Calculated properties

Formula  Symmetry  System  Theory  Remark  Result
indium monophosphide  F-43m, No. 216  tensile loading in the [100] direction, uniaxial stress state  DFT-r2SCAN  -  true tensile stress (at 1% tensile strain) 0.62 GPa; true tensile stress (at 2.5% tensile strain) 1.58 GPa; true tensile stress (at 5% tensile strain) 3.33 GPa; true tensile stress (at 7.5% tensile strain) 5.19 GPa; true tensile stress (at 10% tensile strain) 7.12 GPa; true tensile stress (at 12.5% tensile strain) 9.11 GPa
elemental ruthenium  Fm-3m, No. 225  tensile loading in the [111] direction, uniaxial stress state  RPBE  -  true tensile stress (at 1% tensile strain) 5.28 GPa; true tensile stress (at 2.5% tensile strain) 12.6 GPa
gallium monoarsenide  F-43m, No. 216  uniaxial deformation normal to the (110) planes, Poisson effect suppressed  RPBE  -  true tensile stress (at 18% tensile strain) 10.8 GPa; true tensile stress (at 21% tensile strain) 11.1 GPa; true tensile stress (at 24% tensile strain) 11.2 GPa; true tensile stress (at 27% tensile strain) 11.0 GPa; true tensile stress (at 30% tensile strain) 10.7 GPa
Ga2O3  C2/m  β-gallia-type structure, axes b < c < a, β = 104°, in tension along [010], other stresses relaxed  DFT-r2SCAN  past the first instability in r2SCAN  true tensile stress (at 10% tensile strain) 20.1 GPa; true tensile stress (at 12.5% tensile strain) 22.8 GPa; true tensile stress (at 15% tensile strain) 24.5 GPa; true tensile stress (at 17.5% tensile strain) 24.7 GPa; true tensile stress (at 18.8% tensile strain) 24.4 GPa; true tensile stress (at 20% tensile strain) 22.8 GPa
elemental silicon  Fd-3m, No. 227  tensile loading in the [110] direction, uniaxial stress state  RPBE  -  true tensile stress (at 15% tensile strain) 16.1 GPa; true tensile stress (at 17.5% tensile strain) 17.4 GPa; true tensile stress (at 20% tensile strain) 18.0 GPa; true tensile stress (at 22.5% tensile strain) 18.1 GPa; true tensile stress (at 25% tensile strain) 18.1 GPa; true tensile stress (at 27.5% tensile strain) 18.0 GPa
gallium monophosphide  F-43m, No. 216  tensile loading in the [110] direction, uniaxial stress state  DFT-r2SCAN  -  true tensile stress (at 1% tensile strain) 1.44 GPa; true tensile stress (at 2.5% tensile strain) 3.48 GPa; true tensile stress (at 5% tensile strain) 6.57 GPa; true tensile stress (at 7.5% tensile strain) 9.19 GPa; true tensile stress (at 10% tensile strain) 11.4 GPa; true tensile stress (at 12.5% tensile strain) 13.2 GPa
aluminium nitride  P63mc, No. 186  wurtzite phase, strained uniaxially along the (11-20) normal, zero transverse strain  DFT-r2SCAN  -  true tensile stress (at 1.2% tensile strain) 4.79 GPa; true tensile stress (at 3% tensile strain) 11.4 GPa; true tensile stress (at 6% tensile strain) 21.3 GPa; true tensile stress (at 9% tensile strain) 29.7 GPa; true tensile stress (at 12% tensile strain) 36.7 GPa; true tensile stress (at 15% tensile strain) 42.2 GPa
MoP  P-6m2  WC-type structure, in tension along [2-1-10], other stresses relaxed  DFT-r2SCAN  -  true tensile stress (at 15% tensile strain) 25.0 GPa; true tensile stress (at 17.5% tensile strain) 24.9 GPa; true tensile stress (at 20% tensile strain) 24.7 GPa; true tensile stress (at 22.5% tensile strain) 24.6 GPa; true tensile stress (at 25% tensile strain) 22.2 GPa
MoSi2  I4/mmm  C11b structure, under a constant hydrostatic pressure of 4 GPa, in tension along [001], other stresses relaxed, stress and strain counted from the hydrostatic state  RPBE  -  true tensile stress (at 1% tensile strain) 4.61 GPa; true tensile stress (at 2.5% tensile strain) 10.8 GPa; true tensile stress (at 5% tensile strain) 19.3 GPa; true tensile stress (at 7.5% tensile strain) 25.6 GPa; true tensile stress (at 10% tensile strain) 30.2 GPa
wolfram  Im-3m, No. 229  uniaxial deformation normal to the (110) planes, Poisson effect suppressed  DFT-r2SCAN  -  true tensile stress (at 18% tensile strain) 51.2 GPa; true tensile stress (at 21% tensile strain) 53.8 GPa
germanium  Fd-3m, No. 227  ordered alloy with Si substituting for 1 of 8 Ge atoms, P-43m Ge7Si cell, zero net charge, [111] tensile loading, transverse and shear stresses relaxed  DFT-PBEsol  -  true tensile stress (at 15% tensile strain) 14.1 GPa; true tensile stress (at 17.5% tensile strain) 14.4 GPa; true tensile stress (at 20% tensile strain) 14.2 GPa; true tensile stress (at 22.5% tensile strain) 13.9 GPa
InSb  F-43m  in tension along [100], other stresses relaxed  DFT-r2SCAN  -  true tensile stress (at 15% tensile strain) 6.88 GPa; true tensile stress (at 17.5% tensile strain) 7.90 GPa; true tensile stress (at 20% tensile strain) 8.80 GPa; true tensile stress (at 22.5% tensile strain) 9.50 GPa; true tensile stress (at 25% tensile strain) 10.0 GPa; true tensile stress (at 27.5% tensile strain) 10.4 GPa
molybdenum  Im-3m, No. 229  tensile loading in the [111] direction, uniaxial stress state  RPBE  past the first instability in r2SCAN  true tensile stress (at 22.5% tensile strain) 28.9 GPa; true tensile stress (at 25% tensile strain) 28.7 GPa; true tensile stress (at 27.5% tensile strain) 27.9 GPa
ruthenium monoaluminide  Pm-3m, No. 221  tensile loading in the [100] direction, uniaxial stress state  RPBE  -  true tensile stress (at 1% tensile strain) 2.03 GPa; true tensile stress (at 2.5% tensile strain) 4.90 GPa; true tensile stress (at 5% tensile strain) 9.25 GPa; true tensile stress (at 7.5% tensile strain) 13.1 GPa; true tensile stress (at 10% tensile strain) 16.4 GPa; true tensile stress (at 12.5% tensile strain) 19.2 GPa
nickel monoaluminide  Pm-3m, No. 221  pulled along [100] under a steady isostatic pressure of 4 GPa, otherwise free to deform, stress and strain zeroed after pressurization  DFT-PBEsol  past the first instability in r2SCAN  true tensile stress (at 55% tensile strain) 46.1 GPa; true tensile stress (at 57.5% tensile strain) 46.7 GPa; true tensile stress (at 60% tensile strain) 46.9 GPa; true tensile stress (at 62.5% tensile strain) 46.8 GPa; true tensile stress (at 65% tensile strain) 46.5 GPa; true tensile stress (at 67.5% tensile strain) 45.8 GPa
C  Fd-3m  in tension along [211], other stresses relaxed  RPBE  -  true tensile stress (at 13.8% tensile strain) 85.6 GPa; true tensile stress (at 14.4% tensile strain) 85.2 GPa; true tensile stress (at 15% tensile strain) 80.9 GPa
cobalt disilicide  Fm-3m, No. 225  CaF2-type, tensile loading along [100] at a fixed hydrostatic tensile stress of 2 GPa, remaining stresses relaxed, σ and ε referenced to the hydrostatic state  RPBE  past the first instability in r2SCAN  true tensile stress (at 45% tensile strain) 31.8 GPa; true tensile stress (at 47.5% tensile strain) 32.3 GPa; true tensile stress (at 50% tensile strain) 32.6 GPa; true tensile stress (at 52.5% tensile strain) 32.8 GPa; true tensile stress (at 55% tensile strain) 32.9 GPa; true tensile stress (at 57.5% tensile strain) 32.8 GPa
nickel monosilicide  Pnma, No. 62  structure type MnP, lattice parameters b < a < c, [011] tensile test under uniaxial stress conditions  DFT-PBEsol  not well converged with the k-mesh, so an early peak may not be real  true tensile stress (at 1% tensile strain) 2.37 GPa; true tensile stress (at 2.5% tensile strain) 5.49 GPa; true tensile stress (at 5% tensile strain) 9.05 GPa; true tensile stress (at 6.2% tensile strain) 9.70 GPa; true tensile stress (at 7.5% tensile strain) 9.90 GPa; true tensile stress (at 8.2% tensile strain) 9.91 GPa
Co  P63/mmc  under a constant hydrostatic tension of 2 GPa, in tension along [2-1-10], other stresses relaxed, stress and strain counted from the hydrostatic state  RPBE  -  true tensile stress (at 1% tensile strain) 2.18 GPa; true tensile stress (at 2.5% tensile strain) 4.87 GPa; true tensile stress (at 5% tensile strain) 7.82 GPa; true tensile stress (at 6.2% tensile strain) 8.46 GPa; true tensile stress (at 6.8% tensile strain) 8.47 GPa; true tensile stress (at 7.5% tensile strain) 8.42 GPa
barium titanium oxide  P4mm, No. 99  tetragonal perovskite structure, in tension along [110], other stresses relaxed  DFT-r2SCAN  in r2SCAN the structure is unstable, or nearly so, even before it's strained  true tensile stress (at 30% tensile strain) 47.0 GPa; true tensile stress (at 32.5% tensile strain) 48.5 GPa; true tensile stress (at 35% tensile strain) 49.6 GPa; true tensile stress (at 37.5% tensile strain) 50.5 GPa; true tensile stress (at 40% tensile strain) 51.2 GPa; true tensile stress (at 42.5% tensile strain) 51.5 GPa
BAs  F-43m  in tension along [100], other stresses relaxed  DFT-r2SCAN  -  true tensile stress (at 1% tensile strain) 2.63 GPa; true tensile stress (at 2.5% tensile strain) 6.57 GPa; true tensile stress (at 5% tensile strain) 13.1 GPa; true tensile stress (at 7.5% tensile strain) 19.4 GPa; true tensile stress (at 10% tensile strain) 25.3 GPa; true tensile stress (at 12.5% tensile strain) 30.9 GPa
aluminium oxide  R-3c, No. 167  α-Al2O3 structure type, uniaxial deformation normal to the (10-10) plane, no Poisson relaxation  DFT-PBEsol  -  true tensile stress (at 1.2% tensile strain) 5.40 GPa; true tensile stress (at 3% tensile strain) 12.8 GPa; true tensile stress (at 6% tensile strain) 23.1 GPa; true tensile stress (at 9% tensile strain) 31.2 GPa; true tensile stress (at 12% tensile strain) 35.9 GPa; true tensile stress (at 13.8% tensile strain) 36.8 GPa
trisilicon tetranitride  P63/m, No. 176  isostructural with β-Si3N4, [10-11] tensile strain under uniaxial stress conditions  DFT-PBEsol  -  true tensile stress (at 15% tensile strain) 45.0 GPa; true tensile stress (at 17.5% tensile strain) 51.0 GPa; true tensile stress (at 20% tensile strain) 56.0 GPa; true tensile stress (at 22.5% tensile strain) 59.8 GPa; true tensile stress (at 25% tensile strain) 61.6 GPa
gallium mononitride  P63mc, No. 186  B4 structure, stretched in the [0001] direction, other stresses relaxed to a constant 2 GPa hydrostatic tension, stress and strain as increments from the hydrostatic state  DFT-PBEsol  -  true tensile stress (at 13.4% tensile strain) 31.1 GPa; true tensile stress (at 15% tensile strain) 30.5 GPa; true tensile stress (at 17.5% tensile strain) 24.2 GPa